Computed values

formula  symmetry  system  functional  electronic DOS in a window of about ±0.2 eV centered on the Fermi energy [states/eV per atom]  near-E_F spin polarization [%]  largest local spin magnetic moment μ_spin [μB]
calcium manganese germanide CaMn₂Ge₂  I4/mmm  (100) slab, 7.9 Å slab  PBEsol  0.587  -29.36  2.812